Calculated properties

Crystal  Symmetry  Case  Functional  Remark  Result
LaPt  Cmcm  (010) surface, ending in La over Pt  DFT (r2SCAN)  -  tensile surface stress τ averaged over in-plane directions 1.8 N/m
Ca$_{4}$AsPO  I4mm, no. 107  selenium on the arsenic site, at the allowed chemical potentials that minimize its formation energy  r²SCAN with HSE06 band edges  -  defect formation energy at the valence band maximum (q = +1) -1.28 eV; defect formation energy at the valence band maximum (q = 0) 0.74 eV
Sr$_{2}$BN$_{2}$F  Pnma, no. 62  nitrogen-on-boron antisite  hybrid DFT (HSE06)  further charges may be stable  charge-state transition level (2+/0) referenced to the VBM 1.31 eV; charge-state transition level (2+/0) under the CBM 2.43 eV; charge-state transition level (0/-) referenced to the VBM 3.26 eV; charge-state transition level (0/-) under the CBM 0.48 eV
β-tin tetraborate(110) surface  -  top layer O, then Sn, from the bulk band edges  DFT (r2SCAN)  -  conduction band minimum below the vacuum level 2.39 eV